[RPA@PBEsol] VCrRu2 (P4/mmm) (remark: doubtful: it includes the strain energy of another functional's geometry): VRu–CrRu mixing energy (Pm-3m endmembers as reference) = -38.75 meV/atom